Calculated properties

Within TM, CsKTaBr$_{4}$I$_{2}$ [I$\bar{4}$m2, No. 119] (remark: doubtful: the cell and its end members may not have kept one structure) is found to have a mixing enthalpy with respect to I4/mmm Cs$_{2}$TaBr$_{4}$I$_{2}$ and I4/mmm K$_{2}$TaBr$_{4}$I$_{2}$ of 4.239 meV atom⁻¹.